First-principles data

With DFT-r2SCAN, we obtain for an O atom (bonded to 2 In and 2 Zn; 3.42 Å from the defect) at an O vacancy holding two H (charge 0; as two H on metals; the missing O was bonded to 3 In and 1 Ga; nearest metals Ga at 1.9 Å, In at 2.3 Å, In at 2.4 Å, In at 2.8 Å and In at 3.6 Å) in low-density amorphous InGaZnO4 (5.53 g/cm³) (remark: not checked against measurements; a learned potential made the glass; includes a lasting rearrangement of the glass; with the core hole its sign may differ) an initial-state O 1s core-level shift (CLS) from the mean O binding energy in the defect-free film of -0.16 eV and an O 1s binding energy shift in the initial-state approximation, relative to the same atom without the defect of 0.19 eV. Calculations on an O atom (bonded to 3 Ga; 3.09 Å from the defect) at interstitial H (charge -1; as a hydroxyl; nearest metals Ga at 2.6 Å, Ga at 2.6 Å, Ga at 2.7 Å, Ga at 2.8 Å and Ga at 2.8 Å) in amorphous InGaO_x (In/Ga = 1/5) with DFT-r2SCAN (remark: not checked against measurements; a learned potential made the glass; metals trap two of the electrons, and in HSE06 such forms are almost never as stable as charge +1; includes a lasting rearrangement of the glass; without the cell's charged background, about 0.2 eV higher per unit of positive charge; with the core hole its sign may differ) yield an initial-state O 1s core-level shift (CLS) from the mean O binding energy in the defect-free film of -0.55 eV and an O 1s binding energy shift in the initial-state approximation, relative to the same atom without the defect of 0.01 eV. Calculations on an O atom (bonded to 2 In and 1 Ga; 3.78 Å from the defect) at interstitial H (charge -1; as a hydroxyl; nearest metals Ga at 2.4 Å, In at 2.5 Å, Ga at 2.8 Å, Ga at 2.9 Å and In at 3.0 Å) in amorphous In-Ga-Zn oxide (In:Ga:Zn = 1:2:1) with DFT-r2SCAN (remark: not checked against measurements; a learned potential made the glass; it may ionize in a larger cell; metals trap two of the electrons, and in HSE06 such forms are almost never as stable as charge +1; includes a lasting rearrangement of the glass; without the cell's charged background, about 0.2 eV higher per unit of positive charge; with the core hole its sign may differ) yield an initial-state O 1s core-level shift (CLS) from the mean O binding energy in the defect-free film of -0.34 eV and an O 1s binding energy shift in the initial-state approximation, relative to the same atom without the defect of -0.01 eV. Calculations on an O atom (bonded to 1 Ga and 3 Zn; 2.81 Å from the defect) at an O vacancy (charge 0; the missing O was bonded to 1 Ga and 2 Zn; nearest metals Ga at 1.5 Å, Zn at 1.6 Å, Zn at 2.6 Å, Ga at 2.9 Å and Zn at 3.7 Å) in a-InGaZnO (In:Ga:Zn = 1:3:6) with DFT-r2SCAN (remark: not checked against measurements; a learned potential made the glass; includes a lasting rearrangement of the glass; with the core hole its sign may differ) yield an initial-state O 1s core-level shift (CLS) from the mean O binding energy in the defect-free film of 0.06 eV and an O 1s binding energy shift in the initial-state approximation, relative to the same atom without the defect of -0.18 eV. With DFT-r2SCAN, we obtain for an O atom (bonded to 2 In, 1 Ga and 1 Zn; 3.61 Å from the defect) at an O vacancy holding two H (charge +2; as one H on metal and a hydroxyl; the missing O was bonded to 1 In and 2 Ga; nearest metals Ga at 2.0 Å, In at 2.0 Å, Ga at 2.5 Å, Zn at 3.5 Å and Ga at 3.5 Å) in amorphous In-Ga-Zn oxide (In:Ga:Zn = 2:3:1) (remark: not checked against measurements; a learned potential made the glass; without the cell's charged background, about 0.2 eV higher per unit of positive charge; with the core hole its sign may differ) an initial-state O 1s core-level shift (CLS) from the mean O binding energy in the defect-free film of 0.39 eV and an O 1s binding energy shift in the initial-state approximation, relative to the same atom without the defect of 0.15 eV. With DFT-r2SCAN, we obtain for an O atom (bonded to 2 In and 2 Zn; 2.70 Å from the defect) at interstitial H (charge -1; as H on metal; nearest metals Zn at 1.6 Å, Zn at 2.0 Å, Ga at 2.5 Å, In at 3.2 Å and In at 3.2 Å) in a-InGaZnO (In:Ga:Zn = 4:2:3) (remark: not checked against measurements; a learned potential made the glass; usually not the lowest form at this charge; without the cell's charged background, about 0.2 eV higher per unit of positive charge; with the core hole its sign may differ) an initial-state O 1s core-level shift (CLS) from the mean O binding energy in the defect-free film of -0.09 eV and an O 1s binding energy shift in the initial-state approximation, relative to the same atom without the defect of -0.40 eV. With DFT-r2SCAN, we obtain for an O atom (bonded to 1 In, 1 Ga and 1 Zn; 3.65 Å from the defect) at an O vacancy holding one H (charge +1; as H on metal; the missing O was bonded to 4 Zn; nearest metals Zn at 1.9 Å, Zn at 2.1 Å, Zn at 2.4 Å, Zn at 2.8 Å and Zn at 2.9 Å) in amorphous In-Ga-Zn oxide (In:Ga:Zn = 1:1:4) (remark: not checked against measurements; a learned potential made the glass; without the cell's charged background, about 0.2 eV higher per unit of positive charge; with the core hole its sign may differ) an initial-state O 1s core-level shift (CLS) from the mean O binding energy in the defect-free film of -0.12 eV and an O 1s binding energy shift in the initial-state approximation, relative to the same atom without the defect of 0.05 eV. With DFT-r2SCAN, we obtain for an O atom (bonded to 3 In and 1 Ga; 2.73 Å from the defect) at an O vacancy holding one H (charge -1; as H on metal; the missing O was bonded to 3 In and 1 Ga; nearest metals In at 2.1 Å, Ga at 2.2 Å, In at 2.5 Å, In at 2.7 Å and In at 3.7 Å) in amorphous InGaO_x (In/Ga = 3/1) (remark: not checked against measurements; a learned potential made the glass; it may ionize in a larger cell; metals trap two of the electrons, and in HSE06 such forms are almost never as stable as charge +1; without the cell's charged background, about 0.2 eV higher per unit of positive charge; with the core hole its sign may differ) an initial-state O 1s core-level shift (CLS) from the mean O binding energy in the defect-free film of -0.17 eV and an O 1s binding energy shift in the initial-state approximation, relative to the same atom without the defect of -0.45 eV. With DFT-r2SCAN, we obtain for an O atom (bonded to 3 In; 2.62 Å from the defect) at an O vacancy holding one H (charge +1; as H on metal; the missing O was bonded to 3 In and 1 Zn; nearest metals Zn at 1.6 Å, In at 2.1 Å, In at 2.6 Å, Zn at 3.0 Å and In at 3.0 Å) in amorphous In-Ga-Zn oxide (In:Ga:Zn = 5:1:3) (remark: not checked against measurements; a learned potential made the glass; without the cell's charged background, about 0.2 eV higher per unit of positive charge; with the core hole its sign may differ) an initial-state O 1s core-level shift (CLS) from the mean O binding energy in the defect-free film of -0.55 eV and an O 1s binding energy shift in the initial-state approximation, relative to the same atom without the defect of -0.19 eV. Calculations on an O atom (bonded to 3 Ga; 2.64 Å from the defect) at an O vacancy (charge 0; the missing O was bonded to 3 Ga; nearest metals Ga at 1.3 Å, Ga at 1.7 Å, Ga at 3.0 Å, Ga at 3.2 Å and Ga at 3.3 Å) in amorphous Ga2O3 with DFT-r2SCAN (remark: not checked against measurements; a learned potential made the glass; includes a lasting rearrangement of the glass; with the core hole its sign may differ) yield an initial-state O 1s core-level shift (CLS) from the mean O binding energy in the defect-free film of 0.09 eV and an O 1s binding energy shift in the initial-state approximation, relative to the same atom without the defect of 0.22 eV. Calculations on an O atom (bonded to 3 In and 1 Ga; 2.69 Å from the defect) at an O vacancy (charge +2; the missing O was bonded to 2 In, 1 Ga and 1 Zn; nearest metals Ga at 2.1 Å, Zn at 2.4 Å, In at 2.4 Å, In at 2.6 Å and Ga at 3.2 Å) in amorphous In-Ga-Zn oxide (In:Ga:Zn = 2:1:2) with DFT-r2SCAN (remark: not checked against measurements; a learned potential made the glass; without the cell's charged background, about 0.2 eV higher per unit of positive charge; with the core hole its sign may differ) yield an initial-state O 1s core-level shift (CLS) from the mean O binding energy in the defect-free film of 0.69 eV and an O 1s binding energy shift in the initial-state approximation, relative to the same atom without the defect of 0.59 eV. Calculations on an O atom (bonded to 2 Ga and 1 Zn; 3.80 Å from the defect) at interstitial H (charge -1; as H on metal; nearest metals Zn at 1.9 Å, In at 1.9 Å, Ga at 2.6 Å, In at 2.8 Å and Zn at 2.8 Å) in a-InGaZnO (In:Ga:Zn = 1:3:2) with DFT-r2SCAN (remark: not checked against measurements; a learned potential made the glass; usually not the lowest form at this charge; includes a lasting rearrangement of the glass; without the cell's charged background, about 0.2 eV higher per unit of positive charge; with the core hole its sign may differ) yield an initial-state O 1s core-level shift (CLS) from the mean O binding energy in the defect-free film of -0.11 eV and an O 1s binding energy shift in the initial-state approximation, relative to the same atom without the defect of -0.25 eV.